Simulation summary

Calculations on the reaction Mo(CH2CHCH2)Cp(CO)2* + O* → Mo(cyclo[CCHCHCHCH])(CH2CHCH2)(CO)2* + OH* on Mo(110) with harmonic transition-state theory on r²SCAN+rVV10//rev-vdW-DF2 (remark: the same calculation in rev-vdW-DF2 missed its lab check on barriers; an adsorbate's ring lies on the surface, and has nearly left its metal) yield a log10 of the backward rate constant in s⁻¹ (300 °C, per site at unit coverages) of 0.8.